First-principles data

| Crystal | Case | Method | Remark | E_seg vs. substitutional solute in bulk Ru (E_seg < 0: segregation favored) [eV] |
|---|---|---|---|---|
| Sc atom at the [11̄00]-axis symmetric tilt grain boundary on the (112̄1) plane of hcp Ru | solute replacing Ru at the GB plane, 0.84 nm² of boundary per solute atom | r²SCAN | this method missed its lab check | -0.38 |